Compound & Space group & System & Theory & Remark & Result & lab value \\
\hline
Sb2 Sn1 Te4 & R-3m & two-dimensional crystal, N = 2 layers & optB88-vdW & - & computed minimum direct band gap 0.429 eV & - \\
Nb1 S2 Se2 W1 & P-6m2 & point defect F$_{S}$, substitution level 1/8 & PET-MAD-S 1.6 (machine-learned potential) & doubtful: it includes the strain energy of another functional's geometry & ΔE$_{sub}$ -2.38 eV & - \\
4H-gallium selenide & - & two-dimensional crystal, 1 ML & vdW-DF2 & doubtful: it includes the strain energy of another functional's geometry & E$_f$ -0.50 eV per atom & - \\
Mg1 O4 Zn3 & Amm2 & point defect Va$_{O}^{0}$ (next to 2 Mg and 2 Zn), 32 atoms per supercell & PBEsol & - & mean outward relaxation of the nearest neighbours around the defect -0.108 Å; maximum displacement of a host atom from its unrelaxed position 0.208 Å & - \\
chalcopyrite CuGaSe2 & I-42d & - & r²SCAN0 & - & computed band-gap energy 2.27 eV & band gap 1.7 eV (chalcopyrite, 298 K) \\
Al1 Ga3 Sr1 & I-4m2 & - & PBE & - & density of states within about 0.4 eV of the Fermi energy 0.276 states/eV per atom & - \\
manganese disulfide & Pa-3 & (001) surface, t$_{film}$ = 8.3 Å & PBE & - & mean NN distance 2.252 Å; extent of the slab's atomic coordinates along the surface normal 7.200 Å; min. internuclear distance 2.220 Å & - \\
Si2Ge2H & - & sheet & HSE06@PBE & - & electron affinity χ 3.36 eV & - \\
1T-PdSe2 & P-3m1 & - & PBEsol & - & density of states within about 0.4 eV of the Fermi energy 0.391 states/eV per atom & - \\
Na5 O6 Re1 & C2/m & point defect Va$_{O}^{0}$ (site 1 of 2), supercell size: 36 atoms, reference: pure elements & MACE-MPA-0+D3(BJ) (machine-learned potential) & - & E$_f$ 3.88 eV & - \\
SnBiSbTe4 & R3m & - & optB88-vdW & without LO-TO splitting & top zone-centre optical mode 151 cm⁻¹ & - \\
Ge1 Si3 W2 & Amm2 & (010) surface, t$_{film}$ = 4.6 Å & rev-vdW-DF2 & doubtful: it includes the strain energy of another functional's geometry & surface energy γ 2.22 J/m2 & - \\
IrMoO5 & Amm2 & (010) surface, 7.9 Å film & PBE & - & density of states within about 0.2 eV of the Fermi energy 0.328 states/eV per atom & - \\
Al4 As1 P2 Sb1 & Cm & (010) surface, t$_{film}$ = 10.1 Å & HSE06@PBE & - & electron affinity χ 4.28 eV & - \\
SnGe2SSe2 & P3m1 & - & PET-OMAD-S (machine-learned potential) & without LO-TO splitting & top zone-centre optical mode 225 cm⁻¹ & - \\
zinc-blende InSb & F-43m & (110) surface, 13.7 Å film & PBE & - & IP 4.43 eV & ionisation energy 4.77 eV (single crystal, (110) face, photoelectric threshold) \\
Ag1 Al2 Cu1 & P4mm & point defect Au$_{Ag}$, substitution level 1/8 & PBE & - & density of states within about 0.4 eV of the Fermi energy 0.391 states/eV per atom & - \\
In1 N6 Sc5 & C2/m & - & SevenNet-l3i5 (machine-learned potential) & without LO-TO splitting & top zone-centre optical mode 640 cm⁻¹ & - \\
potassium & - & (0001)-oriented film, ~8 Å thick, outermost K replaced by Rb & PBE & - & mean NN distance 4.675 Å; thickness t measured between outermost atomic centres 4.306 Å & - \\
Cd1 Te2 Zn1 & - & (110)-oriented film, ~9 Å thick, outermost Te replaced by Se & revPBE & - & electron affinity χ 3.97 eV & - \\
Ir1 Ni3 Si4 & Pm & point defect Ga$_{Si}$ (site 4 of 4), substitution level 1/16 & r2SCAN & doubtful: it includes the strain energy of another functional's geometry & ΔE$_{sub}$ 0.29 eV & - \\
Ge1 Ru4 Si3 & R3 & point defect Bi$_{Si}$, substitution level 1/12 & MACE-MPA-0 (machine-learned potential) & - & ΔE$_{sub}$ 3.18 eV & - \\
Na2LiRh3O6 & C2/m & neutral Li interstitial, 36-atom cell, from the pure elements & MACE-MPA-0 (machine-learned potential) & - & E$_f$ 0.16 eV & - \\
titanium monosilicide & Cmmm & (010) surface, t$_{film}$ = 4.2 Å & PBEsol & - & density of states within about 0.2 eV of the Fermi energy 0.536 states/eV per atom & - \\
Li1 Sc1 & P4/nmm & (100) surface, t$_{film}$ = 4.8 Å & PBEsol & - & surface energy γ 0.86 J/m2 & - \\
Ca4 Sb2 Se1 & P-6m2 & (11-20) surface, t$_{film}$ = 7.4 Å & HSE06 & - & computed band-gap energy 1.20 eV & - \\
CoPd2Ni2 & I4mm & - & EAM (force field) & - & Hill-averaged shear modulus G$_H$ 52.92 GPa; isotropic Young's modulus in the Voigt–Reuss–Hill (VRH) scheme 143.0 GPa; C11 244.2 GPa; C12 95.33 GPa; C13 143.3 GPa; C33 187.8 GPa & - \\
Al1 Bi1 O3 & R-3 & - & r2SCAN & - & average volume per atom 15.0 A^3/atom & - \\
Lu1 O3 Y1 & P3m1 & (11-20) surface, t$_{film}$ = 5.4 Å & PBEsol & - & surface energy γ 1.67 J/m2 & - \\
Al1 In1 N2 & P3m1 & (11-20) surface, t$_{film}$ = 5.0 Å & PBEsol & - & electron affinity χ 4.45 eV & - \\
TiSiC2 & P63mc & N substituting for C (next to 1 Si and 3 Ti), 1 in 16 & MACE-MPA-0 (machine-learned potential) & - & ΔE$_{sub}$ -3.10 eV & - \\
Hf1 O3 Zn1 & R32 & - & PBEsol & - & a-axis lattice constant 5.246 Å; unit-cell parameter c 14.49 Å; ρ 8.421 g/cm^3; mean NN distance 2.017 Å; average bond length from Zn to its 3 closest atoms 2.016 Å & - \\